Calculated properties

Compound & Symmetry & System & Theory & Remark & Result \\
\hline
inverse spinel Zn$_2$SnO$_4$ & No. 74 & - & r²SCAN & - & atomic volume 12 Å³ per atom \\
marcasite-type RuAs2 & Pnnm & +1.5% uniaxial strain along [010] & WC & without LO-TO splitting & highest phonon wavenumber at q = 0 (without LO–TO splitting) 292 1/cm \\
Ca$_3$MgF$_8$ & No. 65 & under biaxial strain of -1% in the (010) plane & GGA-PBEsol & - & atomic volume 12 Å³ per atom \\
SnGe$_5$N$_8$ & No. 166 & +2% [1$\bar{1}$00] uniaxial strain & GGA-PBEsol & - & conduction-band effective mass 0.13 m_e \\